With r2SCAN+rVV10, we obtain for BaAuSb in P-6m2 a colour CIELAB (L*) of 75, a colour CIELAB (a*) of -3, a colour CIELAB (b*) of 12 and a colour CIELAB (C*) of 13.

With r2SCAN meta-GGA, we obtain for La3Pt7Cu2 in R-3m a colour CIELAB (L*) of 80, a colour CIELAB (a*) of -1, a colour CIELAB (b*) of 3 and a colour CIELAB (C*) of 3.

With r2SCAN meta-GGA, we obtain for Ca5Ag3 in P63/mcm a colour CIELAB (L*) of 91, a colour CIELAB (a*) of 0.00, a colour CIELAB (b*) of 7 and a colour CIELAB (C*) of 7.

With r2SCAN meta-GGA, we obtain for Ta4N5 in I4/m a colour CIELAB (L*) of 85, a colour CIELAB (a*) of -3, a colour CIELAB (b*) of 8 and a colour CIELAB (C*) of 8.

With r2SCAN meta-GGA, we obtain for LaPdSi2 in Cmcm a colour CIELAB (L*) of 76, a colour CIELAB (a*) of 1, a colour CIELAB (b*) of 4 and a colour CIELAB (C*) of 5.

With r2SCAN meta-GGA, we obtain for In2Ga7 in P-31m a colour CIELAB (L*) of 92, a colour CIELAB (a*) of -2, a colour CIELAB (b*) of -3 and a colour CIELAB (C*) of 4.

Calculations on Ca2Pd2AgIn5 in P4/mbm with r2SCAN meta-GGA yield a colour CIELAB (L*) of 87, a colour CIELAB (a*) of -1, a colour CIELAB (b*) of 6 and a colour CIELAB (C*) of 6.

Calculations on Zr2B in C2/m with r2SCAN meta-GGA yield a colour CIELAB (L*) of 80, a colour CIELAB (a*) of 0.00, a colour CIELAB (b*) of 6 and a colour CIELAB (C*) of 6.

Calculations on SrPtZn2 in Cmcm with r2SCAN meta-GGA yield a colour CIELAB (L*) of 82, a colour CIELAB (a*) of 0.00, a colour CIELAB (b*) of 10 and a colour CIELAB (C*) of 10.

With r2SCAN meta-GGA, we obtain for HfFeGe in I4/mmm a colour CIELAB (L*) of 74, a colour CIELAB (a*) of 0.00, a colour CIELAB (b*) of 6 and a colour CIELAB (C*) of 6.

Calculations on La5Al4 in C2/m with r2SCAN meta-GGA yield a colour CIELAB (L*) of 82, a colour CIELAB (a*) of 0.00, a colour CIELAB (b*) of 0.00 and a colour CIELAB (C*) of 0.00.

With r2SCAN meta-GGA, we obtain for ScTiCu4Zn2 in P4/mmm a colour CIELAB (L*) of 71, a colour CIELAB (a*) of 3, a colour CIELAB (b*) of 4 and a colour CIELAB (C*) of 5.

Calculations on NbNiCu in Immm with r2SCAN meta-GGA yield a colour CIELAB (L*) of 81, a colour CIELAB (a*) of -3, a colour CIELAB (b*) of -5 and a colour CIELAB (C*) of 6.

With r2SCAN meta-GGA, we obtain for LaRh12B6 in R-3m a colour CIELAB (L*) of 80, a colour CIELAB (a*) of 1, a colour CIELAB (b*) of 1 and a colour CIELAB (C*) of 1.

With r2SCAN meta-GGA, we obtain for Sr2Pt5Si3 in Ibam a colour CIELAB (L*) of 80, a colour CIELAB (a*) of 1, a colour CIELAB (b*) of 10 and a colour CIELAB (C*) of 10.

Calculations on SrNiRhSn2 in P4/nmm with r2SCAN meta-GGA yield a colour CIELAB (L*) of 77, a colour CIELAB (a*) of 4, a colour CIELAB (b*) of 6 and a colour CIELAB (C*) of 7.